Formula & Symmetry & System & Method & Remark & Result \\
\hline
Sn4Pt2Mn & R-3m, rhombohedral & - & vdW-DF-C09 & - & density of states within about 0.4 eV of the Fermi energy 0.416 states/eV per atom; degree of spin polarisation around EF -14.07 %; maximum site-projected spin moment 3.571 μ_B \\
ZnCdMgSe3 & P63mc, hexagonal & neutral Zn-on-Cd antisite defect (ZnCd), 36-atom cell, from the pure elements & DFT-r2SCAN & - & formation energy -0.22 eV \\
ZnMgGeSi2O8 & Cm, monoclinic & - & rigid-ion Morse (force field) & - & shear sound speed (polycrystalline) 4.436 km/s; Debye temperature derived from elastic moduli 672.6 K \\
In5Ag & P4/mmm, tetragonal & - & SevenNet-l3i5 (machine-learned potential) & - & atomic volume 25.7 Å^3/atom \\
NiFe3B2 & Fmm2, orthorhombic & - & optB86b-vdW & - & magnetic moment per atom 0.97 Bohr magnetons per atom \\
InGeTe3 & - & 2D slab & PBEsol+D3 & - & electron affinity 4.22 eV \\
ZnN2H4Te & P21, monoclinic & - & DFT-PBEsol & - & calculated largest energy gap near the Fermi level 2.232 eV; calculated energy gap between occupied and unoccupied states 2.232 eV \\
Y5TeSe5 & C2/m, monoclinic & - & DFT-PBEsol & - & min. optical phonon freq. at Γ (imag. as negative) 58.21 cm-1 \\
PdS & P63/mmc, hexagonal & (11-20) facet, 7.2 Å film & DFT-r2SCAN & - & density of states within about 0.2 eV of the Fermi energy 0.528 states/eV per atom \\
ordered BaAg2Sn1.5Ge0.5 & Amm2, orthorhombic & - & DFT-HSE06 & - & density of states within about 0.4 eV of the Fermi energy 0.323 states/eV per atom; ΔE_mix vs. I4/mmm BaAg2Sn2 and I4/mmm BaAg2Ge2 -2.153 meV/atom \\
LaAgSeTe & R-3m & - & DFT (LDA) & - & hole eff. mass (directional harmonic avg.) 0.712 m_e \\
Sr2NiCu & R3m & - & BEEF-vdW & - & density of states within about 0.4 eV of the Fermi energy 0.690 states/eV per atom \\
ZnCu6 & R-3, rhombohedral & (10-11) facet, 12.7 Å film & r2SCAN+D3(BJ) & - & calculated band gap Eg 0.00 eV \\
Ni2La3N3P2 & I4/mmm, tetragonal & neutral native N interstitial (N_{i}), 50-atom cell, from the pure elements & SevenNet-0 (machine-learned potential) & - & formation energy -0.11 eV \\
CdSrBaAs2 & Cmc21, orthorhombic & - & DFT-r2SCAN & - & calculated direct band gap 0.969 eV \\
Zn2CdTe3 & Imm2, orthorhombic & (010) facet, 6.6 Å film & r2SCAN+D4 & - & E_surf 0.41 J/m² \\
NiFeMn2Ge2 & Amm2, orthorhombic & - & SevenNet-0 (machine-learned potential) & - & ΔE_mix vs. P63/mmc MnFeGe and P63/mmc MnNiGe -16.23 meV/atom \\
AlCu2Ba & P63/mmc, hexagonal & (10-10) facet, 7.4 Å film & DFT-PBEsol & - & density of states within about 0.2 eV of the Fermi energy 0.544 states/eV per atom \\
WYO4 & C2/c, monoclinic & (010) facet, 5.5 Å film & DFT-PBEsol & - & E_surf 0.80 J/m² \\
Ga2Cu4AuAgTe8 & Imm2, orthorhombic & - & DFT-HSE06 & - & calculated band gap Eg 0.00 eV \\
Fe9Se7S & F-43m, cubic & - & DFT-PBEsol & doubtful & magnetic moment per atom 0.75 Bohr magnetons per atom \\
Ru2MoTi3 & P4/mmm, tetragonal & - & PET-OMat-S (machine-learned potential) & without LO-TO splitting & highest phonon wavenumber at q = 0 (without LO–TO splitting) 332 cm-1 \\
In2Sc2La2O & I4/mmm, tetragonal & neutral In-site vacancy (VIn), 35-atom cell & DFT-HSE06 & - & density of states within about 0.4 eV of the Fermi energy 0.572 states/eV per atom \\
Pt2NiCoZr4 & Pm, monoclinic & - & DFT-r2SCAN & - & bulk modulus K 161 GPa \\
Zn4YCa & Immm, orthorhombic & (100) facet, 4.4 Å film & DFT-r2SCAN & - & electron work function 3.50 eV \\
NbFeGe2 & P4/nmm, tetragonal & (100) facet, 7.2 Å film & v2-sregTM & - & electron work function 4.47 eV \\
Ca2Pd3 & Cmce & (110) surface, 9.4 Å film & MS-PBEl & - & calculated band gap Eg 0.00 eV \\
palmierite-type Nb2Ba3O8 & R-3m, rhombohedral & Nb-site Au (AuNb), 1 in 4 & DFT-HSE06 & doubtful: the moment doesn't fit the electron count, so bands are partly filled on this k-mesh & calculated largest energy gap near the Fermi level 2.695 eV; calculated energy gap between occupied and unoccupied states 0.000 eV; total spin magnetic moment of the cell 1.5 μ_B; maximum site-projected spin moment 0.514 μ_B \\
TaFeGe & P-62m & Al substituting for Ge (next to 6 Fe and 3 Ta), 16.7% Al & DFT-r2SCAN & - & degree of spin polarisation around EF -11.45 %; maximum site-projected spin moment 1.805 μ_B \\
Tl3FeCl5 & Fmmm & Mn substituting for Tl (9-fold site), 1 in 12 & DFT-HSE06 & doubtful & calculated largest energy gap near the Fermi level 1.996 eV \\
Zr6RuBi2 & P31m & Ti substituting for Zr (13-fold site), 1 in 18 & DFT (LDA) & - & density of states within about 0.4 eV of the Fermi energy 0.973 states/eV per atom \\
ZnNiTi4 & P4/mmm, tetragonal & (110) facet, 8.4 Å film & DFT-HSE06 & - & calculated band gap Eg 0.00 eV \\